Calculated properties

compound  space group  theory  net moment [μB/atom]
orthorhombic IrO(AsO$_{4}$)  #62  r2SCAN+rVV10  0.0
orthorhombic Pb$_{2}$ReO$_{4}$  #55  DFT (r2SCAN)  0.0